{"formula": "La3Pt3As4", "sg": "I-43d", "xc": "DFT (PBEsol)", "formation energy [eV/atom]": -1.04}
{"formula": "EuAg3Au2", "sg": "Cmmm", "xc": "SevenNet-0 (machine-learned potential)", "formation energy [eV/atom]": -0.31}
{"formula": "CoNi2Si6", "sg": "I4/mmm", "xc": "PET-OMat-S (machine-learned potential)", "formation energy [eV/atom]": -0.41}
{"formula": "RbZnScN2", "sg": "P-4m2", "xc": "DFT (PBE)", "formation energy [eV/atom]": -0.60}
{"formula": "Pb2InTaO6", "sg": "I4/m", "xc": "DFT (PBEsol)", "formation energy [eV/atom]": -1.93}
{"formula": "HfMo3N4", "sg": "P2/m", "xc": "PET-MAD-S 1.6 (machine-learned potential)", "formation energy [eV/atom]": -0.79}
{"formula": "BaSr2Hf3O9", "sg": "P4/mmm", "xc": "SevenNet-l3i5 (machine-learned potential)", "formation energy [eV/atom]": -3.37}
{"formula": "Pb2ScNbO6 (lead scandium niobate)", "sg": "Amm2", "xc": "MACE-MPA-0 (machine-learned potential)", "formation energy [eV/atom]": -2.41}
{"formula": "SrAl2TiO6", "sg": "I-42m", "xc": "r2SCAN+rVV10", "remark": "doubtful: it includes the strain energy of another functional's geometry", "formation energy [eV/atom]": -3.19}
{"formula": "CrFe2", "sg": "Fmmm", "xc": "PET-OMat-S (machine-learned potential)", "remark": "not the ground state", "formation energy [eV/atom]": 0.05}
{"formula": "cubic Laves phase MgZn2", "measured": "MgZn2 (MgZn2 type (C14), P63/mmc): formation enthalpy = -32.7 kJ/mol (298 K)", "xc": "DFT (PBEsol)", "formation energy [eV/atom]": -0.14}
{"formula": "Mn3CoB4", "sg": "Pm", "xc": "PET-OMat-S (machine-learned potential)", "formation energy [eV/atom]": -0.46}
{"formula": "Mo2SSe3", "sg": "P-3m1", "case": "P-3m1 order with 5% unlike pairs", "xc": "r2SCAN+D3(BJ)-ATM", "formation energy [eV/atom]": -0.82}
{"formula": "MgSnZn4O6", "sg": "P3m1", "xc": "PW91", "remark": "doubtful: it includes the strain energy of another functional's geometry", "formation energy [eV/atom]": -1.56}
{"formula": "ordered KTa0.5Nb0.5O3", "sg": "P4/mmm", "xc": "RPBE", "formation energy [eV/atom]": -2.40}
{"formula": "Ag6Cl5I", "sg": "Cmmm", "xc": "PET-OMAD-S (machine-learned potential)", "formation energy [eV/atom]": -0.38}
{"formula": "Ti2IrCu", "sg": "P2_1/m", "xc": "rev-vdW-DF2", "remark": "doubtful: it includes the strain energy of another functional's geometry", "formation energy [eV/atom]": -0.35}
{"formula": "ScInN2", "sg": "P3m1", "xc": "rSCAN", "remark": "doubtful: it includes the strain energy of another functional's geometry", "formation energy [eV/atom]": -0.99}
{"formula": "Hg3STe2", "sg": "P3m1", "xc": "DFT (PBEsol)", "formation energy [eV/atom]": -0.15}
{"formula": "Li2Nd3Fe6", "sg": "Im-3m", "xc": "DFT (PBE)", "formation energy [eV/atom]": 0.21}
{"formula": "ordered Ge0.5Sn0.5HfC", "sg": "P3m1", "xc": "PET-MAD-S 1.6 (machine-learned potential)", "formation energy [eV/atom]": 0.08}
{"formula": "AgCuIn4", "sg": "I422", "xc": "DFT (PBEsol)", "remark": "doubtful: it includes the strain energy of another functional's geometry", "formation energy [eV/atom]": 0.00}
{"formula": "ordered Ba0.5Sr0.5HfO3", "sg": "Fm-3m", "xc": "MACE-MPA-0+D3(BJ) (machine-learned potential)", "formation energy [eV/atom]": -3.61}
{"formula": "CaMgSeTe", "sg": "R3m", "xc": "revPBE+D3(BJ)", "formation energy [eV/atom]": -1.53}